DFT results

When a gain peak (mostly the Si-H stretch of SiH bonded to four Si) in the infrared difference spectrum (after less before, reacting groups only, field normal to the surface, 20 cm-1 line width) of the step Si2H6(g) → Si2H5* + H* (at an adatom and the nearest rest atom (bare Si and bare Si)) on clean Si(111)-2×2 with adatoms (1.5 nm² cell) is calculated with r2SCAN+rVV10 (remark: the product may have lower forms), the harmonic frequency ω is 2119 cm⁻¹.